First-principles data

[HSE] Be2Li2O3 (P43212): computed least direct gap = 7.70 eV
[HSE] KScC2O6 (I-42d): computed least direct gap = 6.74 eV
[HSE] AgYS4 (P4/nbm): computed least direct gap = 2.31 eV, computed band gap with spin-orbit coupling = 1.59 eV
[r²SCAN+U] Ti4PtO10 (P42/mnm): computed least direct gap = 1.44 eV
[HSE] Mo2O11As2 (P4/n): computed least direct gap = 3.45 eV, computed band gap with spin-orbit coupling = 3.44 eV
[HSE] Hf3SiO8 (I-42m): computed least direct gap = 6.57 eV
[HSE] Sn5B2O13 (P2): computed least direct gap = 3.14 eV, computed band gap with spin-orbit coupling = 3.15 eV
[HSE] NbGaBa2O6 (P-3m1): computed least direct gap = 4.59 eV, computed band gap with spin-orbit coupling = 4.58 eV
[HSE] ZnO (Pbca): computed least direct gap = 2.54 eV, density = 5.40 g/cm³, energy above competing phases = 29 meV/atom; vs experiment: ZnO (P63mc): density = 5.66 g/cm³ (300 K); ZnO (wurtzite, P63mc): band gap = 3.2 eV
[r²SCANh] Ag2InGaO4 (P-3m1): computed least direct gap = 2.58 eV, computed band gap with spin-orbit coupling = 1.62 eV, density = 7.28 g/cm³, energy above competing phases = 50 meV/atom
[HSE] B11C12N9 (P-6m2): computed least direct gap = 1.77 eV
[HSE] Mg2SiO4 (Pmma): computed least direct gap = 5.54 eV; vs experiment: Mg2SiO4 (forsterite, Pnma): band gap = 8.7 eV (300 K, normal-incidence specular reflectance)